Calculated properties

cubic ZnS (F-43m) with Br on 3.12% of the S sites (8.0×10²⁰ cm⁻³) (periodic array of neutral dopants, at the undoped r2SCAN lattice, no spin-orbit coupling) was studied in HSE06 on r2SCAN geometries (remark: not checked against measurements), where its number of free electrons per dopant equals 1 and its calculated band gap of the undoped host equals 3.357 eV. Within RPBE on r2SCAN+rVV10 geometries, a polar tetragonal (P4mm) BaTiO3(001) slab between the (001) faces of two short-circuited aluminum electrodes (16 cation planes thick, ending in TiO2 below and BaO above, fcc Al strained to fit the film, started as one domain, polarized away from the top interface) (remark: the same calculation in HSE06 missed its lab check; an electrode reconstructed; carriers spilled into the film in r2SCAN+rVV10, so barriers and fields reflect a pinned band edge, not the interface) is found to have an electron barrier (interface that the polarization points away from) of -0.42 eV, an electron barrier (interface that the polarization points toward) of -0.14 eV, a hole barrier (interface that the polarization points away from) of 2.32 eV and a hole barrier (interface that the polarization points toward) of 2.03 eV. Within ωB97X-D3(BJ), the gas-phase reaction Hf(N(CH3)2)3Cp + cyclo[NHSiH2NHSiH2] → Hf(NHSiH2NHSiH2N(CH3)2)(N(CH3)2)2Cp (second reactant: a molecular model of a silazane ring of two Si; surface modeled: silicon nitride) is found to have a Hirshfeld charge on the Hf in the product of 0.64 e and a Hirshfeld charge on the Si at the reaction site in the product of 0.39 e. Within PBE0-D3(BJ)//ωB97X-D3(BJ), gaseous Ir(CH3S)F5 (remark: spin-contaminated; a ground state's spin is unsure; strong spin-orbit coupling is left out) is found to have an energy of the quartet relative to the doublet of -9.7 kJ/mol. A Zn atom (neighbours O at 1.92, 1.97 and 2.07 Å; H at 1.61 Å; nearest metal Zn at 2.76 Å; 1.61 Å from the defect) at interstitial H (charge -1; as H on metal; nearest metals Zn at 1.6 Å, Zn at 1.7 Å, Zn at 2.7 Å, Zn at 2.9 Å and Zn at 3.0 Å) in a-GaZnO (Ga:Zn = 1:5) was studied in r2SCAN meta-GGA (remark: such values missed their lab check; a learned potential made the glass; usually not the lowest form at this charge; includes a lasting rearrangement of the glass), where its quadrupole coupling C_Q of ⁶⁷Zn equals 21.5 MHz and its field-gradient asymmetry η equals 0.35. Interstitial N in alpha-Al2O3 (R-3c) (charge +3, no free-carrier scattering, 1e20 defects/cm³) was studied in HSE06 (partly with r2SCAN force constants) + T-matrix and Boltzmann transport (remark: the same calculation in r2SCAN missed its lab check on dopants that give free carriers; the defect's scattering is probably a little low), where its mean phonon-defect scattering rate from the force-constant change alone (2 THz) equals 2.0 ns⁻¹, its mean phonon-defect scattering rate from the force-constant change alone (3 THz) equals 11 ns⁻¹, its mean phonon-defect scattering rate from the force-constant change alone (4 THz) equals 44 ns⁻¹, its mean phonon-defect scattering rate from the force-constant change alone (6 THz) equals 300 ns⁻¹, its mean phonon-defect scattering rate from the force-constant change alone (8 THz) equals 270 ns⁻¹ and its mean phonon-defect scattering rate from the force-constant change alone (12 THz) equals 250 ns⁻¹. Within ωB97M-V/SMD//B3LYP-D4, the aqueous cleavage of the Ge-Si bond of Ge(OH)F2-SiH3 (a cluster model of SiGe) by F⁻ (3 further explicit waters, etchant at 1 mol/L, associative path) (remark: this method missed its lab check) is found to have an electronic energy of the reactant complex relative to the separated reactants of -56.0 kJ/mol, an electronic energy of the intermediate relative to the separated reactants (adduct) of -80.2 kJ/mol, an electronic energy of the second transition state relative to the separated reactants (Ge-O forms, Ge-Si breaks and H transfer) of 82.0 kJ/mol and an electronic energy of the product complex relative to the separated reactants of -98.6 kJ/mol. rutile TiO2 with 2 La for Ti and 1 W for Ti in 16 formula units (lowest arrangement found, stress-free, space group P1, the ideal rutile cell's axes a ≤ b) was studied in PBEsol on r2SCAN+rVV10 geometries (remark: not checked against measurements; the rutile cell is partly reconstructed; the rutile cell can't hold a distortion that may lower it), where its mean Born effective charge of La along a equals 4.24 e, its mean Born effective charge of La along b equals 4.22 e, its mean Born effective charge of La along c equals 5.41 e, its mean Born effective charge of O along a equals -2.75 e, its mean Born effective charge of O along b equals -2.75 e and its mean Born effective charge of O along c equals -3.12 e. the oxidative addition RhCl3(g) + H2O(g) → RhH(OH)Cl3(g) was studied in CCSD(T)//ωB97X-D3(BJ) (remark: the same calculation in ωB97M-V missed its lab check on transition metals' reaction enthalpies; a ground state's spin is unsure; a large T1 diagnostic; a species has a lower, rearranged form), where its reaction enthalpy at 298 K equals 113.3 kJ/mol. Within harmonic transition-state theory on r2SCAN+rVV10//rev-vdW-DF2, cleavage of Si2H6* to 2 SiH3* on Si-terminated NiSi2(111) at 7.8 CO nm⁻² precoverage (periodic surface cell of 1.15 square nanometres) (remark: the same calculation in rev-vdW-DF2 missed its lab check on clean surfaces' barriers; the layer has a lower arrangement that the search missed; counts from the reactant's rearranged layer; the top may be too high, as its layer is in a higher form than the reactant's; the layer is metastable) is found to have a log10 of the reaction probability per collision from the gas (300 °C, if the layer doesn't block it) of -12.7. Within transition-state theory with Eckart tunneling on r2SCAN-D4//ωB97X-D3(BJ), the gas-phase protolysis Sc(MeCp)3 + CH3OH → Sc(CH3O)(MeCp)2 + MeCpH (MeCpH: 1-methylcyclopentadiene) (remark: the same calculation in ωB97M-V missed its lab check on rates; overstated, as the saddle lies below the reactants) is found to have a log10 of the rate constant in cm³ molecule⁻¹ s⁻¹ (100 °C, high-pressure limit) of -9.5, a log10 of the rate constant in cm³ molecule⁻¹ s⁻¹ (200 °C, high-pressure limit) of -10.2, a log10 of the rate constant in cm³ molecule⁻¹ s⁻¹ (300 °C, high-pressure limit) of -10.9 and a log10 of the rate constant in cm³ molecule⁻¹ s⁻¹ (400 °C, high-pressure limit) of -11.4. Within r2SCAN meta-GGA, a Ga atom (bonded to 4 O; 3.26 Å from the defect) at an O vacancy (charge 0; the missing O was bonded to 1 In and 2 Ga; nearest metals Ga at 1.5 Å, In at 1.6 Å, Ga at 2.6 Å, Ga at 3.3 Å and In at 3.4 Å) in amorphous In-Ga oxide (In:Ga = 1:1) (remark: not checked against measurements; a learned potential made the glass; with the core hole its sign may differ) is found to have an initial-state Ga 1s binding-energy shift (relative to its element's mean in the defect-free film) of 0.15 eV and an initial-state Ga 1s binding-energy shift (relative to the same atom without the defect) of 0.14 eV. Within optB86b-vdW on r2SCAN geometries, Mn in solid solution in molybdenum silicide (Mo3Si) (Pm-3n, #223) (rich limits from the elemental reference phases or the onset of spontaneous vacancy formation, neglecting secondary compound phases) (remark: not checked against measurements) is found to have an equilibrium activation energy of diffusion as an interstitial, from its most stable site (Mo-rich) of 5.42 eV and an equilibrium activation energy of diffusion as an interstitial, from its most stable site (Si-rich) of 5.62 eV. the reaction Al(C2H5)(MeCp)* → Al(C2H5)* + (MeCp)* on Al-terminated D023-ZrAl3(110) was studied in r2SCAN+rVV10//rev-vdW-DF2 (remark: this method puts whole depositions too far uphill), where its reaction energy (each species adsorbed separately) equals -0.32 eV. Within r2SCAN+rVV10//rev-vdW-DF2, SiH3Cl(ads) → SiH2Cl(ads) + H(ads) on MoSi2(112) (tetragonal, Si termination, Br precoverage 6.5 nm⁻²) (periodic surface cell of 1.24 square nanometres) (remark: the same calculation in rev-vdW-DF2 missed its lab check on clean surfaces' barriers; the layer has a lower arrangement that the search missed; the barrier may be too high, as the path starts above the reactants' lowest state; the surface itself rearranges; the layer rearranges into a higher form than its reference, and a lower one may exist) is found to have an energy of the transition state relative to the gas-phase reactant of 0.54 eV. Within HSE06 + a hydrogenic model with r2SCAN's band mass, an Au_i center in ordered InAs0.25P0.75 (P-43m, #215) (alloy with an ordered atomic arrangement) (remark: a lower state may be missing; spin-orbit coupling matters here, and is left out; less sure for a partly filled d or f shell; this method missed its lab check) is found to have a transition level above valence band (+1/0) of 1.15 eV and a transition level below conduction band (+1/0) of 0.00 eV.